Simulation summary

Rh2PtSn (No. 123)
functional: r2SCAN+SOC
density of states within about 0.2 eV of the Fermi energy: 0.748 states/eV per atom
average v_F: 3.576 10⁵ m/s

In4Se2S (No. 166), under 1.5 GPa
functional: HSE06+D3(BJ)
density of states within about 0.2 eV of the Fermi energy: 0.353 states/eV per atom

Ge2SiC (P-4m2), +1.5% uniaxial strain along [110]
functional: r2SCAN meta-GGA
density of states within about 0.2 eV of the Fermi energy: 0.039 states/eV per atom
strain energy: 1.826 meV atom⁻¹
uniaxial stress σ (positive in tension): 2.448 GPa

Pb2HfNbO6 (No. 160)
functional: r2SCAN meta-GGA
density of states within about 0.2 eV of the Fermi energy: 0.452 states/eV per atom

Cu3Ni3Sn2 (No. 69), +3% biaxial (100) strain at constant perpendicular cell length
functional: r2SCAN meta-GGA
density of states within about 0.2 eV of the Fermi energy: 0.576 states/eV per atom
strain energy: 22.72 meV atom⁻¹
average in-plane stress (tensile positive): 8.345 GPa

Rh (No. 194), +2% biaxial (0001) strain at constant perpendicular cell length
functional: HSE06 hybrid DFT
density of states within about 0.2 eV of the Fermi energy: 1.155 states/eV per atom
average v_F: 4.508 10⁵ m/s

Sc2SiAl (Pmma), on the lattice of Sc2GaAl
functional: DFT-LDA
density of states within about 0.2 eV of the Fermi energy: 0.849 states/eV per atom

Sc2HfSe4 (No. 65)
functional: r2SCAN meta-GGA
density of states within about 0.2 eV of the Fermi energy: 0.476 states/eV per atom

HfTiMnPd (No. 99)
functional: HSE06 hybrid DFT
density of states within about 0.2 eV of the Fermi energy: 0.505 states/eV per atom
average v_F: 4.593 10⁵ m/s
shear modulus (VRH average): 71.37 GPa
Young's modulus (Voigt–Reuss–Hill average): 188.2 GPa
C11: 285.0 GPa
C12: 94.20 GPa

Au3AgCu2 (P4/mmm)
functional: SG4
density of states within about 0.2 eV of the Fermi energy: 0.302 states/eV per atom

HgSnBi2 (No. 122)
functional: DFT (PBEsol)
density of states within about 0.2 eV of the Fermi energy: 0.176 states/eV per atom

ordered Sr0.5Ca0.5LiSn (No. 164)
functional: DFT (PBEsol)
density of states within about 0.2 eV of the Fermi energy: 0.548 states/eV per atom
shear modulus (VRH average): 23.46 GPa
Young's modulus (Voigt–Reuss–Hill average): 56.74 GPa
ν_H: 0.209
longitudinal wave speed c_L in a polycrystal: 3.984 km s⁻¹
isotropic aggregate V_S: 2.416 km s⁻¹

Rh5Pt (No. 123), at the lattice parameters of Pd5Pt
functional: DFT (PBEsol)
density of states within about 0.2 eV of the Fermi energy: 1.547 states/eV per atom

Zr3Sb2 (No. 166)
functional: r2SCAN+SOC
density of states within about 0.2 eV of the Fermi energy: 0.876 states/eV per atom

IrPt2 (No. 71)
functional: DFT (PBEsol)
density of states within about 0.2 eV of the Fermi energy: 1.629 states/eV per atom
average v_F: 3.765 10⁵ m/s

ScTiRh (No. 129)
functional: BEEF-vdW
density of states within about 0.2 eV of the Fermi energy: 1.028 states/eV per atom

Pt2CuLi (No. 47)
functional: HSE06 hybrid DFT
density of states within about 0.2 eV of the Fermi energy: 0.334 states/eV per atom
average v_F: 7.998 10⁵ m/s
shear modulus (VRH average): 48.05 GPa
Young's modulus (Voigt–Reuss–Hill average): 129.6 GPa
ν_H: 0.349
longitudinal wave speed c_L in a polycrystal: 3.834 km s⁻¹

Ni2InSn (No. 194)
functional: LAK
density of states within about 0.2 eV of the Fermi energy: 0.354 states/eV per atom

Mo3Cu (No. 10)
functional: r2SCAN+SOC
density of states within about 0.2 eV of the Fermi energy: 0.713 states/eV per atom
average v_F: 4.145 10⁵ m/s

TiNbV4 (No. 216)
functional: HSE06 hybrid DFT
density of states within about 0.2 eV of the Fermi energy: 1.587 states/eV per atom

NbMoSi2 (No. 156)
functional: HSE06 hybrid DFT
density of states within about 0.2 eV of the Fermi energy: 0.359 states/eV per atom

IrCoGeSi (No. 31), at the lattice parameters of IrPdGeSi
functional: BEEF-vdW
density of states within about 0.2 eV of the Fermi energy: 0.808 states/eV per atom

RuPdSi2 (No. 26)
functional: TM
density of states within about 0.2 eV of the Fermi energy: 0.186 states/eV per atom

WCo4Al3 (No. 139), at the lattice parameters of WRu4Al3
functional: r2SCAN meta-GGA
density of states within about 0.2 eV of the Fermi energy: 0.334 states/eV per atom
spin polarisation near the Fermi level: 51.95 %
maximum spin magnetic moment on a single atom: 1.009 Bohr magnetons